monoclinic O2Zr, oxygen divacancy (V(O)–V(O)), charge -1, spin 1/2, on the O site with 4 Zr at a mean 2.21 Å and the O site with 4 Zr at a mean 2.21 Å, about Ci symmetry, nucleus: Zr with 6 O at 2.05 to 2.29 Å, 3.36 Å from the atom with the most spin, mean of 2 alike
functional: PBEsol on HSE06 geometries
remark: hardly checked against measurements for such a metal; much of the isotropic part may be the PAW potential's error; the isotropic part is numerically unsure by about 3 MHz; the orbital term is left out, and may be large; the isotropic part lacks core polarization
isotropic hyperfine parameter a for zirconium-91: 12.7 MHz